First-principles data

r2SCAN+rVV10 gives a free-standing (100) slab of tetragonal (P42/nmc) HfO2 with 8 cation layers (indexed on a 3.6 × 3.6 × 5.2 Å cell, with 3 NH3 taken up on each face per 37 Å² cell) (remark: not checked against measurements; some molecules are loosely bound and turn easily; sensitive to the arrangement of H) a spacing between cation layers 1 and 2 (counted from the face with the higher vacuum level) of 1.525 Å, a spacing between cation layers 2 and 3 (counted from the face with the higher vacuum level) of 1.965 Å, a spacing between cation layers 3 and 4 (counted from the face with the higher vacuum level) of 1.684 Å, a spacing between cation layers 4 and 5 (counted from the face with the higher vacuum level) of 1.874 Å, a spacing between cation layers 5 and 6 (counted from the face with the higher vacuum level) of 1.677 Å and a spacing between cation layers 6 and 7 (counted from the face with the higher vacuum level) of 1.982 Å.

r2SCAN+rVV10 predicts that an unsupported 5-cation-layer ZrO2 (-111) slab cleaved from the monoclinic P21/c phase (with 3 NH3 taken up on each face per 44 Å² cell) (remark: not checked against measurements) has a spacing between cation layers 1 and 2 (counted from the surface, mean of both faces) of 3.169 Å and a spacing between cation layers 2 and 3 (counted from the surface, mean of both faces) of 3.173 Å.